[r2SCAN+SOC] PdV2S2Se4 in C2/m, isolated sheet, 2 layers: work function φ = 5.4 eV
[PBEsol] Ni2PtF8 in C2/m, (100)-oriented surface, 9.2 Å film (remark: not the ground state): magnetic moment per atom = 0.4 μB per atom
[r2SCAN] Ag2Cu3 in I4/mmm: lattice parameter a = 2.805 Å, cell length c = 17.53 Å, mass density = 9.783 g/cc, nearest-neighbor distance averaged over all atoms = 2.562 Å, smallest interatomic separation = 2.470 Å
[r2SCAN] Sc5HfZn6, slab model of the (010) surface, about 14 Å thick ({110} on the underlying cubic axes), with Zr for the outermost Sc: work function φ = 4.0 eV